Q: What does r²SCAN+D3(BJ) give for BiScO$_3$ (100) [Pnma, #62] (11.7 Å film)?
A: The surface energy per unit area is 1.18 J/m^2.